Simulation summary

The etch step (*O)3SiF + HF(g) → (*O)2SiF2 + *OH (HF breaking the Si-O back bond) on amorphous SiO2 with a surface OH concentration of 4.1 × 10¹⁴ cm⁻² (at a site where one Si atom starts bonded to F at 1.58, O at 1.60, O at 1.61, O at 1.63 Å, 1.45 nm² cell) was studied in RPBE//r²SCAN+rVV10 (remark: not checked against measurements; one patch of a glass that a learned potential made; one site of one small amorphous model; the reference surface relaxed to a lower form; the surface is metastable, as it has a lower form), where its adsorption energy before reaction (negative if bound) equals -0.11 eV and its reaction energy relative to the separated reactants equals -1.24 eV.
The etch step (*Si)2GeF2 + HF(g) → (*Si)GeF3 + *SiH (HF breaking the Ge-Si back bond; once the site has reacted with 1 HF) on Si0.5Ge0.5(100)-(2×1) slab with every dimer atom bonded to a single H (at a site where one Ge atom starts bonded to F at 1.74, F at 1.76, Si at 2.39, Si at 2.39 Å, 1.22 nm² cell) was studied in RPBE//r²SCAN+rVV10 (remark: not checked against measurements; one random arrangement of the alloy), where its adsorption energy before reaction (negative if bound) equals -0.13 eV and its reaction energy relative to the separated reactants equals 0.10 eV.
The reaction PCl3(g) → PCl2* + Cl* (dissociative adsorption) at the two atoms of one dimer (bare Si and bare Si) on otherwise Cl-terminated Si(001)-(2×1) (2.36 nm² cell) was studied in RPBE//r²SCAN+rVV10 (remark: not checked against measurements), where its reactant adsorption energy (negative if bound) equals 0.41 eV and its reaction energy ΔE (separated reactants → product) equals -1.44 eV.
Within RPBE//r²SCAN+rVV10, the reaction O-H* + Ta(NMe2)5 → O-Ta(NMe2)4* + HNMe2 (first ligand exchange) on hydroxylated α-Al2O3 substrate, (0001) face, bridging OH site density 15.3 nm⁻² (1.37 nm² cell) (remark: not checked against measurements) is found to have an adsorption energy before reaction (negative if bound) of 0.56 eV, a reaction energy from separated reactants to separated products, best site found of 0.93 eV and a reaction energy from separated reactants to adsorbed products, before desorption of 2.86 eV.
The reaction AsH3(g) → AsH2* + H* (dissociative adsorption; AsH2 goes to the In atom and H to the P atom) at two bonded surface atoms (bare In and bare P) on clean InP(110) (1.47 nm² cell) was studied in r²SCAN+rVV10 (remark: not checked against measurements), where its reactant adsorption energy (negative if bound) equals -0.64 eV and its reaction energy ΔE (separated reactants → product) equals -1.02 eV.
Within r²SCAN+rVV10, the etch step CHF3(g) → CHF2 (on 1 Hf and 1 O) + F (on 2 Hf) (CHF3 breaking its C-F bond) on bare monoclinic HfO2(001) (1.06 nm² cell) (remark: not checked against measurements; the surface is metastable, as it has a lower form) is found to have an adsorption energy before reaction (negative if bound) of -0.69 eV and a reaction energy relative to the separated reactants of -3.31 eV.
Within HSE06-D3(BJ)//r²SCAN+rVV10, the reaction SiH2Cl2(g) → SiHCl2* + H* (dissociative adsorption) at the two atoms of one dimer (bare Ge and bare Ge) on otherwise Cl-terminated Ge(001)-(2×1) (2.56 nm² cell) (remark: not checked against measurements) is found to have an adsorption energy before reaction (negative if bound) of -0.84 eV and a reaction energy from separated reactants to product of -1.78 eV.
Within RPBE//r²SCAN+rVV10, the reaction O-H* + SiH3(NiPr2) → O-SiH3* + HNiPr2 (first ligand exchange) on amorphous InGaZnO4 surface bearing 6.9 OH groups per nm² (1.16 nm² cell) (remark: not checked against measurements; one patch of a glass that a learned potential made) is found to have an adsorption energy before reaction (negative if bound) of 0.57 eV, a net reaction energy including product desorption, from separated reactants to separated products of -0.62 eV and a reaction energy from separated reactants to separated products, best site found of -0.71 eV.